Computed values

initially bare β-Si3N4(10-10), after replacing 1.5 N per nm² by 3 Cl each, 1.32 nm² cell; HSE06//r2SCAN+rVV10 (remark: a rebuilt layer, which a real surface needn't reach); E_HOMO of the slab's top half (vs. vacuum level) -6.25 eV; lowest unoccupied state in the upper half of the slab, referenced to the vacuum level -2.30 eV
hydroxylated monoclinic HfO2(-111) with 2.3 terminal and 2.3 bridging OH per nm², after adsorption of 0.8 HF per nm², periodic surface cell, 1.31 nm² in area; HSE06//r2SCAN+rVV10; E_HOMO of the slab's top half (vs. vacuum level) -7.68 eV; lowest unoccupied state in the upper half of the slab, referenced to the vacuum level -1.69 eV
rearranged amorphous SiO2 surface with free OH at an adsorbed HCl coverage of 5.5 nm⁻², periodic surface cell, 1.45 nm² in area; HSE06//r2SCAN+rVV10 (remark: a rebuilt layer, which a real surface needn't reach; one patch of a glass that a learned potential made); E_HOMO of the slab's top half (vs. vacuum level) -8.43 eV; lowest unoccupied state in the upper half of the slab, referenced to the vacuum level -1.64 eV
AlN(10-10), with one OH on each top Al and one H on each top N, after adsorbing 2.2 HF per nm², 0.93 nm² cell; HSE06//r2SCAN+rVV10 (remark: a rebuilt layer, which a real surface needn't reach; the starting surface has a lower form); E_HOMO of the slab's top half (vs. vacuum level) -6.67 eV; lowest unoccupied state in the upper half of the slab, referenced to the vacuum level -1.00 eV